Calculated properties

formula	space group	theory	calculated VBM–CBM gap [eV]
UEu3S6	R-3	r²SCAN+rVV10	0.00